Al_6 on unpassivated Ge(100) p(2×2) (buckled-dimer reconstruction), unreacted with the surface
functional: HSE06+D3(BJ)//r2SCAN+rVV10
remark: the same calculation in r2SCAN+rVV10 missed its lab check; may include a change of the surface itself; an atom lies within the surface; a larger cell may hold a lower, longer shape; the flat form isn't level
energy of the heaped or upright form less the flat-lying form: 0.43 eV

supported Cu_6 cluster on bare β-phase Si$_3$N$_4$(0001), unreacted with the surface
functional: rev-vdW-DF2
remark: the same calculation in r2SCAN+rVV10 missed its lab check; the surface is metastable, as it has a lower form
energy of the heaped or upright form less the flat-lying form: -0.03 eV

Ag_3 cluster on the clean AlN(10$\bar{1}$0) surface, unreacted with the surface
functional: PBEsol
remark: the same calculation in r2SCAN+rVV10 missed its lab check; the heaped form may be barely stable, or a saddle
energy of the heaped or upright form less the flat-lying form: 0.85 eV

Ru_6 cluster on a 1T-SnS$_2$ monolayer, unreacted with the surface
functional: HSE06+D3(BJ)//r2SCAN+rVV10
remark: the same calculation in r2SCAN+rVV10 missed its lab check; a larger cell may hold a lower, longer shape; rests on an intact structure that is metastable against reacting with the surface; the program warned about an electronic state; its magnetic state differs between methods; the flat form isn't level
energy of the heaped or upright form less the flat-lying form: -1.46 eV

Cu_4/SiO$_2$(101) (α-cristobalite, 4.9 Si-H nm⁻²), unreacted with the surface
functional: PBEsol
remark: the same calculation in r2SCAN+rVV10 missed its lab check; rests on an intact structure that is metastable against reacting with the surface
energy of the heaped or upright form less the flat-lying form: 0.97 eV

supported Au_2 cluster on bare m-HfO$_2$($\bar{1}$11), unreacted with the surface
functional: PBEsol
remark: the same calculation in r2SCAN+rVV10 missed its lab check
energy of the heaped or upright form less the flat-lying form: 0.57 eV

Mn_4 cluster on monolayer WSe$_2$, unreacted with the surface
functional: r2SCAN+rVV10
remark: this method missed its lab check
energy of the heaped or upright form less the flat-lying form: -0.24 eV

Cu_4 cluster on H-terminated 4H-SiC(0001) (one H per top-layer Si atom), unreacted with the surface
functional: PBEsol
remark: the same calculation in r2SCAN+rVV10 missed its lab check; rests on an intact structure that is metastable against reacting with the surface; the heaped form may be barely stable, or a saddle
energy of the heaped or upright form less the flat-lying form: 0.31 eV

a 5-atom Au cluster on Mo(110), unreacted with the surface
functional: PBEsol
remark: the same calculation in r2SCAN+rVV10 missed its lab check
energy of the heaped or upright form less the flat-lying form: 0.95 eV

a 4-atom Nb cluster on monolayer MoS2, unreacted with the surface
functional: HSE06+D3(BJ)//r2SCAN+rVV10
remark: the same calculation in r2SCAN+rVV10 missed its lab check; rests on an intact structure that is metastable against reacting with the surface
energy of the heaped or upright form less the flat-lying form: -0.73 eV

Ti_5 cluster on the clean TiN(100) surface, unreacted with the surface
functional: PBEsol
remark: the same calculation in r2SCAN+rVV10 missed its lab check
energy of the heaped or upright form less the flat-lying form: 0.14 eV

Cu6/Pt(111), unreacted with the surface
functional: PBEsol
remark: the same calculation in r2SCAN+rVV10 missed its lab check
energy of the heaped or upright form less the flat-lying form: 0.82 eV

a 2-atom Au cluster on Cu(111), unreacted with the surface
functional: RPBE
remark: the same calculation in r2SCAN+rVV10 missed its lab check
energy of the heaped or upright form less the flat-lying form: 0.99 eV

Au4/Co(0001), unreacted with the surface
functional: RPBE
remark: the same calculation in r2SCAN+rVV10 missed its lab check; a larger cell may hold a lower, longer shape
energy of the heaped or upright form less the flat-lying form: 0.45 eV

Mo_5 cluster on graphene, unreacted with the surface
functional: PBEsol
remark: the same calculation in r2SCAN+rVV10 missed its lab check; the program warned about an electronic state
energy of the heaped or upright form less the flat-lying form: -1.80 eV

Au_5 on β-Mo$_2$N-structured tetragonal W$_2$N(001), bare surface, unreacted with the surface
functional: RPBE
remark: the same calculation in r2SCAN+rVV10 missed its lab check; the surface is metastable, as it has a lower form
energy of the heaped or upright form less the flat-lying form: 1.29 eV

Ti cluster with 5 atoms on Ti(0001), unreacted with the surface
functional: RPBE
remark: the same calculation in r2SCAN+rVV10 missed its lab check; the slab's magnetism may be an artefact; its magnetic state differs between methods
energy of the heaped or upright form less the flat-lying form: 1.31 eV

W_5 cluster on the clean ZrN(100) surface, unreacted with the surface
functional: PBEsol
remark: the same calculation in r2SCAN+rVV10 missed its lab check
energy of the heaped or upright form less the flat-lying form: -0.99 eV

Al_6 on monolayer h-BN, unreacted with the surface
functional: r2SCAN+rVV10
remark: this method missed its lab check
energy of the heaped or upright form less the flat-lying form: -0.77 eV

Nb6/W(110), unreacted with the surface
functional: PBEsol
remark: the same calculation in r2SCAN+rVV10 missed its lab check
energy of the heaped or upright form less the flat-lying form: 1.68 eV

a 3-atom Cu cluster on Ru(0001), unreacted with the surface
functional: PBEsol
remark: the same calculation in r2SCAN+rVV10 missed its lab check
energy of the heaped or upright form less the flat-lying form: 1.68 eV

Cu_2 on unpassivated Si(100) p(2×2) (buckled-dimer reconstruction), unreacted with the surface
functional: r2SCAN+rVV10
remark: this method missed its lab check; may include a change of the surface itself; an atom lies within the surface
energy of the heaped or upright form less the flat-lying form: 0.30 eV

Cu_4 on hydroxylated α-Al$_2$O$_3$(0001) (15.3 bridging OH nm⁻²), unreacted with the surface
functional: r2SCAN+rVV10
remark: this method missed its lab check; the flat form isn't level
energy of the heaped or upright form less the flat-lying form: -1.05 eV

Ru_6 cluster on a 1T-HfS$_2$ monolayer, unreacted with the surface
functional: HSE06+D3(BJ)//r2SCAN+rVV10
remark: the same calculation in r2SCAN+rVV10 missed its lab check; a larger cell may hold a lower, longer shape; rests on an intact structure that is metastable against reacting with the surface; the flat form isn't level
energy of the heaped or upright form less the flat-lying form: 0.04 eV

a 5-atom Pt cluster on bare TaC(100), unreacted with the surface
functional: r2SCAN+rVV10
remark: this method missed its lab check; a larger cell may hold a lower, longer shape
energy of the heaped or upright form less the flat-lying form: -0.28 eV

Au_n cluster (n = 5) on a clean wurtzite ZnO(10$\bar{1}$0) slab, unreacted with the surface
functional: r2SCAN+rVV10
remark: this method missed its lab check; a larger cell may hold a lower, longer shape
energy of the heaped or upright form less the flat-lying form: 0.10 eV

Ni6/Ta(110), unreacted with the surface
functional: RPBE
remark: the same calculation in r2SCAN+rVV10 missed its lab check
energy of the heaped or upright form less the flat-lying form: 1.56 eV

a 4-atom Ti cluster on Ir(111), unreacted with the surface
functional: PBEsol
remark: the same calculation in r2SCAN+rVV10 missed its lab check
energy of the heaped or upright form less the flat-lying form: 3.27 eV

a 3-atom Ru cluster on bare IrO2(110), unreacted with the surface
functional: PBEsol
remark: the same calculation in r2SCAN+rVV10 missed its lab check; the thin slab distorts
energy of the heaped or upright form less the flat-lying form: 0.78 eV

Mo_4 on clean α-MoO$_3$(010), unreacted with the surface
functional: PBEsol
remark: the same calculation in r2SCAN+rVV10 missed its lab check; an atom lies within the surface; a larger cell may hold a lower, longer shape; the program warned about an electronic state; the flat form isn't level
energy of the heaped or upright form less the flat-lying form: -0.82 eV

6-atom Sb cluster on bare distorted cubic TaN(100), unreacted with the surface
functional: r2SCAN+rVV10
remark: this method missed its lab check; the slab's magnetism may be an artefact; a soft, vacancy-free slab, unlike the real crystal
energy of the heaped or upright form less the flat-lying form: 1.00 eV

Pt_6 cluster on the clean GaN(10$\bar{1}$0) surface, unreacted with the surface
functional: HSE06+D3(BJ)//r2SCAN+rVV10
remark: the same calculation in r2SCAN+rVV10 missed its lab check; a larger cell may hold a lower, longer shape
energy of the heaped or upright form less the flat-lying form: -0.23 eV